{"compound": "Cs2NiTe2", "space_group": "Cmmm", "method": "r2SCAN+rVV10", "net magnetic moment μ [μ_B/atom]": 0.0}
{"compound": "ZnGa2SnP4", "space_group": "I-42m", "method": "r2SCAN meta-GGA", "net magnetic moment μ [μ_B/atom]": 0.0}